[DFT (r2SCAN)] tetragonal Cu1 Mg4 O12 V3 in I-42d, #122: magnetization M = 0.0 μB/atom
[DFT (r2SCAN)] orthorhombic Ag5 Ba2 Mg5 in Pmmm, #47: magnetization M = 0.0 μB/atom
[r²SCAN+rVV10] rhombohedral ordered Cd0.25Zn0.75O in R3m, #160: magnetization M = 0.0 μB/atom
[DFT (r2SCAN)] Mn3AlB4 in Pmmm: magnetization M = 0.0 μB/atom
[DFT (r2SCAN)] tetragonal Ca4 O5 Y1 in I4/mmm, #139: magnetization M = 0.0 μB/atom
[DFT (r2SCAN)] monoclinic O5 Te1 Ti1 in P21/c, #14: magnetization M = 0.0 μB/atom
[DFT (r2SCAN)] hexagonal As1 Ba1 in P-62m, #189: magnetization M = 0.0 μB/atom
[DFT (r2SCAN)] trigonal Cu2 Te1 in P-3m1, #164: magnetization M = 0.0 μB/atom